Calculated properties

Crystal	Space group	Case	Method	Remark	Result
Cl_i in low-density a-InGaZnO4 (ρ = 5.24 g/cm³)	-	at a site where it rests at charge -1 as a chloride ion, with Cl bonded to Zn at 2.39 Å, In at 2.79 Å, Fermi level at the conduction band minimum, against ½Cl2	hybrid DFT (HSE06)	a learned potential made the glass; not checked against measurements; one site in one model	energy required to form the defect in charge state -1 -1.54 eV
C54 TiSi2 with Mo substituted on Si sites at the (131) twin boundary	-	substituting for Si 1.4 Å from the boundary plane, one solute atom per 0.73 nm², with a the shortest axis and c the longest	DFT (r2SCAN)	not checked against measurements	bulk-to-segregation-site energy difference for the solute, substitutional in bulk TiSi2 as reference (negative = exothermic segregation) -0.62 eV
lone cesium atom on a free-standing one-layer 1T-TiS2 membrane with one missing S atom in the top face	-	-	r2SCAN+rVV10	not checked against measurements	top-to-bottom penetration barrier (E_b) from the as-landed adsorbed state 6.50 eV; penetration barrier from below, relative to the landing site 6.38 eV
aluminum (111) (clean starting surface, added oxygen coverage 3.6 nm⁻²)	-	recoil ejection of O from the surface, kick along the outward normal to the O atom, which has 3 O-Al bonds to the surface and is outermost, 0.83 nm² cell at 0 K, one trajectory after a recoil of 9.299 eV	r2SCAN molecular dynamics	-	net upward shift of the oxygen atom 68.94 fs into the trajectory 3.52 Å
decomposition of surface-bound CO2 to surface-bound CO and O on Al-terminated RuAl(100) bearing a CO precoverage of 11.2 per nm²	-	1.07 nm² cell	optB88-vdW//rev-vdW-DF2	not checked against measurements; an adsorbed state may be short-lived; the layer rearranges into a higher form than its reference, and a lower one may exist	ΔE of reaction with adsorbates at infinite separation 0.81 eV
GaN	-	vacant Ga site neighboring a substitutional Mg impurity at the Ga site, net spin 1 μB at charge +1 and 0 μB at charge 0	hybrid DFT (HSE06)	-	mass-weighted atomic displacement between the relaxed +1 and 0 charge states 1.86 amu^½ Å; largest atom displacement on changing charge state, +1/0 0.14 Å
Al2La	Fd-3m	interstitial N next to a vacancy of La	LAK + defect scattering theory	not checked against measurements	Δρ_0/c in the dilute limit 58.7 μΩ cm per at.%
amorphous oxide of Ga and Zn in the atomic ratio 1:1	-	O atom (bonded to 1 Ga and 3 Zn; 3.29 Å from the defect) at interstitial H (charge +1; as a hydroxyl; nearest metals Ga at 2.4 Å, Ga at 2.5 Å, Zn at 2.8 Å, Zn at 2.8 Å and Ga at 3.0 Å)	DFT (r2SCAN)	not checked against measurements; a learned potential made the glass; without the cell's charged background, about 0.2 eV higher per unit of positive charge; with the core hole its sign may differ	O 1s XPS binding energy shift (initial-state approximation) referenced to the mean of all O sites in the defect-free film 0.39 eV; initial-state O 1s core-level shift (CLS) from the same atom's binding energy in the pristine structure 0.00 eV
amorphous oxide of In and Zn in the atomic ratio 1:2	-	O atom (bonded to 2 In and 1 Zn at 1.92 to 2.08 Å), defect-free, quenched sample 5	LAK on r2SCAN geometries	such values missed their lab check; a learned potential made the glass; the sign means little, as η is near 1	¹⁷O quadrupole coupling constant (C_Q) 4.13 MHz
Al0.25Ga0.75N/GaN(0001) with the Al0.25Ga0.75N coherently strained to the substrate	-	Ga atom (bonded to 3 N at 1.96 to 2.00 Å; 1.9 Å from the defect's centre; 6.1 Å into the Al0.25Ga0.75N from the interface at the N face (000-1) of GaN) at an N vacancy (charge 0; spin moment 1 μB; 6.1 Å into the Al0.25Ga0.75N from the interface at the Ga face (0001) of GaN) in a stack	r2SCAN ΔSCF on HSE06 geometries	atoms' shifts narrowly missed their lab check; one small model of the interface; the alloy is an ordered stand-in; the mean of any spin-split line	defect-induced shift in the Ga 2p binding energy of the same atom -0.32 eV
the gas-phase dissociation V(NtBu)Br3 → VBr3 + NtBu	-	-	ωB97M-V//ωB97X-D3(BJ)	not checked against measurements; the double hybrid and the other functionals disagree	BDE(0 K) 3.51 eV
isolated Ta adatom at a close-packed step edge of Nb(110)	-	-	DFT (PBEsol)	the same calculation in r2SCAN+rVV10 missed its lab check on barriers	terrace hopping barrier, upper terrace 0.348 eV; barrier to adatom hopping along the ascending step edge, on the lower terrace side 0.466 eV; E_a for step descent by hopping (initial state at the upper step edge) 1.820 eV; Ehrlich–Schwoebel barrier for hopping (step-descent saddle energy minus terrace saddle energy) 1.258 eV; step-down diffusion barrier via atomic exchange, relative to the upper-edge site 0.232 eV; saddle-point energy for step descent by exchange relative to the terrace-diffusion saddle point -0.330 eV
gaseous SiCl3(hmds)	-	name: (bis(trimethylsilyl)amino)trichlorosilane	ωB97M-V//ωB97X-D3(BJ)	-	E(cation//cation) − E(cation//neutral) -0.57 eV
θ-Al2O3	-	substitutional N impurity at the O site neighboring a substitutional Mg impurity at the Al site, in its lowest form at each charge	DD-r2SCAN	the supercell may bias an open shell's anisotropy; not checked against measurements	minimum eigenvalue of the elastic dipole tensor P(q = +1), electron chemical potential at the VBM (positive for a defect that expands the host) 1.5 eV; middle principal elastic dipole moment at charge +1, Fermi level at VBM (sign convention: positive expands the crystal) 16.7 eV; maximum principal elastic dipole, charge +1, E_F − E_VBM = 0 (positive for expansion) 18.1 eV
CuAl2	I4/mcm	Mn-N pair (Mn on Cu's site and interstitial N), θ phase structure, 96-site supercell	PBEsol on rescaled r2SCAN geometries	not checked against measurements; the functionals find different magnetic states; may not be converged with the k-mesh	binding energy E_b in the most energetically favorable arrangement identified (positive values indicate attraction) 0.055 eV
O vacancy near the GeO2-on-Ge(001) interface after H addition to the defect	-	0.4 Å into the amorphous GeO2 from interface 1	DFT (r2SCAN)	one site in one model; not checked against measurements	E_b (>0 bound) vs. interstitial H at 5.0 Å in a-GeO2, E_F = E_VBM(Ge) 0.36 eV